[r²SCAN] Ti2AuGa3 (Imm2, No. 44): electrons per atom (filled shells, Ti 3d) = 2.9, band centre from the Fermi level (filled shells, Ti 3d) = -1.76 eV, electrons per atom (filled shells, Au 5d) = 9.5, band centre from the Fermi level (filled shells, Au 5d) = -5.93 eV, electrons per atom (filled shells, Ga 4s) = 1.1, band centre from the Fermi level (filled shells, Ga 4s) = -7.65 eV